{"formula": "a free-standing (-111) film of 6 cation layers cut from monoclinic (P21/c) Hf0.5Zr0.5O2", "case": "Hf and Zr in alternate planes, with 2 H2O taken up on each face, doped with 1 Si for Hf per 44 Å² cell, dopants in the outermost cation layer at the face with the higher vacuum level before doping", "xc": "one-shot HSE06 on r2SCAN+rVV10 orbitals and geometries", "remark": "not checked against measurements; includes a lasting rearrangement of the host", "silicon doping energy ΔE for film + SiO2 (α-cristobalite) → doped film + HfO2 (monoclinic) [eV per Si]": 1.045}